| crystal | symmetry | method | remark | result |
|---|---|---|---|---|
| monoclinic Ag4BiF7 | C2/m | r²SCAN | - | r2SCAN band gap without spin-orbit coupling 1.34 eV |
| rhombohedral Na4LiNp3N8 | R-3m | r2SCAN shifted to the HSE06 gap | - | zero-frequency electronic refractive index 2.69; electronic part of the relative permittivity (εel) 7.23; refractive index at a wavelength of 589 nm 3.22; zero-frequency electronic birefringence Δn(0) 0.734; birefringence at 589 nm 1.209; direct-transition absorption onset at α = 1 × 10⁴ cm⁻¹ 2.03 eV |
| tetragonal Rh2HfAl | P4/mmm | r²SCAN | - | ωp 4.71 eV; RMS Fermi velocity 5.70 ×10⁵ m/s; figure of merit ρ0λ 13.3 ×10⁻¹⁶ Ω m²; smallest principal plasma frequency 2.26 eV; maximum plasma frequency 5.54 eV; ρλ along the most favorable axis 9.57 ×10⁻¹⁶ Ω m² |
| NpCl4 | C2/m | r2SCAN+rVV10 | - | me* 9.20 m₀ |
| orthorhombic PdIn10S10 | Pbam | r2SCAN+rVV10 | - | formation energy -0.7 eV per atom |
| tetragonal MgCdSn2P4 | I-4 | r2SCAN+rVV10 | - | energy separation between the two highest valence bands 0.00 eV |
| triclinic C6H14F4N2O2Zr | P-1 | r2SCAN+rVV10 | - | me* 13.00 m₀ |
| SrPtZn2Al | Imm2 | r²SCAN | - | absorption cross section per unit volume of a small sphere in water from 400 to 700 nm 24 μm²/μm³; absorption cross section per unit volume of a small sphere in water from 700 to 1350 nm 3.6 μm²/μm³ |
| triclinic Li3Cr2TiO6 | P-1 | r²SCAN | - | average spin moment per Cr atom including induced moments 2.84 μB; average spin moment per Ti atom including induced moments 0.79 μB |
| orthorhombic Y2AuS | Cmcm | r²SCAN | - | avg. Bader vol. (Y) 15.8 Å^3; avg. Bader vol. (Au) 31.4 Å^3; avg. Bader vol. (S) 28.3 Å^3 |
| tetragonal SrPtGa3 | I4mm | r²SCAN | metallic, and in good metals electrons carry most of the heat | κe (Wiedemann–Franz, 300 K) 40 W m-1 K-1; B/G ratio 2.34; speed of longitudinal sound waves 3.91 km s⁻¹; transverse elastic wave velocity vt 2.04 km s⁻¹; average sound velocity 2.28 km s⁻¹; characteristic Debye temperature Θ 248 K; minimum lattice thermal conductivity 0.59 W m-1 K-1 |
| Hf3Ni2Pd2As4 | Pm | r²SCAN | - | ωp 0.94 eV; RMS Fermi velocity 2.53 ×10⁵ m/s; figure of merit ρ0λ 151 ×10⁻¹⁶ Ω m²; smallest principal plasma frequency 0.66 eV; maximum plasma frequency 1.14 eV; ρλ along the most favorable axis 96.2 ×10⁻¹⁶ Ω m² |
| monoclinic HfMnAs | P21/m | r²SCAN | - | atomic volume 16 Å3/atom |
| BaRh4Sb2O12 | I4/m | r²SCAN | - | atomic volume 13 Å3/atom |
| hexagonal W2Rh3Ir3 | P-6m2 | r²SCAN | - | PDOS(EF) of tungsten 5d orbitals per eV per atom of W 0.51; PDOS(EF) of rhodium 4d orbitals per eV per atom of Rh 0.79; PDOS(EF) of iridium 5d orbitals per eV per atom of Ir 0.54 |
| Sr2CeBiO6 | P21/c | r²SCAN | - | T_vis of a 10 nm film 76 %; hyperbolic bandwidth 0.00 eV; average interband ε₂ between 800 and 2500 nm 0.39 |